Computed values

r2SCAN+rVV10 predicts that SnGeIn₄Te₈ (C2/m, No. 12) has an average interlayer spacing of 13.63 Å.
HSE06+D3 gives Hf2TiS4Se2 (C2/m) an average interlayer spacing of 6.093 Å.
r2SCAN+D3(BJ) gives InGa₃Se₃S (Pm, No. 6) an average interlayer spacing of 8.096 Å.
r2SCAN+D3(BJ) predicts that HfNb₂Te₆ (C2/m, No. 12) has an average interlayer spacing of 6.682 Å.
r2SCAN+D3(BJ) predicts that CrTe₂I (C2/m, No. 12) has an average interlayer spacing of 6.668 Å.
r2SCAN+D3(BJ) predicts that HfTaSnSe₆ (Cm, No. 8) has an average interlayer spacing of 6.159 Å.
r2SCAN+D3(BJ) gives Hf₂Pt₃S₇Se₃ (Cm, No. 8) an average interlayer spacing of 5.840 Å.
r2SCAN+D3(BJ) gives Mo₄ReS₈Se₂ (Cm, No. 8) an average interlayer spacing of 6.197 Å.
rVV10 gives TaSn₂S₄Se₂ (Cm, No. 8) an average interlayer spacing of 5.923 Å.
r2SCAN+rVV10 predicts that HfZrS₂Te₂ (P2/m, No. 10) has an average interlayer spacing of 6.511 Å.
r2SCAN+D3(BJ) predicts that Ca2HgBr6 (C2/m) has an average interlayer spacing of 6.318 Å.
r2SCAN+D3(BJ) gives BiInSb₂Te₆ (Pm, No. 6) an average interlayer spacing of 10.31 Å.
r2SCAN+D3(BJ) predicts that Sc2Bi2Sb2Te9 (Cm) has an average interlayer spacing of 10.47 Å.
r2SCAN+D3(BJ) gives HfZr₂S₃Se₃ (Cm, No. 8) an average interlayer spacing of 6.019 Å.
r2SCAN+D3(BJ) predicts that Ga₆Te₄SeS (Cm, No. 8) has an average interlayer spacing of 7.491 Å.
r2SCAN+D3(BJ) predicts that Ta₂TiPt₂Se₁₀ (Cm, No. 8) has an average interlayer spacing of 5.926 Å.